{"formula": "amorphous SiO2 with 4.1 OH/nm²", "case": "band of the umbrella of CH3 bonded to C (mixed with the wag of CH2 bonded to C and N; 2 modes per cell) at the reacting site after the step O-H* + SiMe3(NEt2) → O-SiMe2(NEt2)* + CH4, cell area 1.5 nm²", "xc": "DFT (PBEsol)", "remark": "not checked against measurements; one small patch, and a learned potential made the glass; the product may have lower forms", "IIR per cell (E ⊥ surface) [km/mol]": 8.0}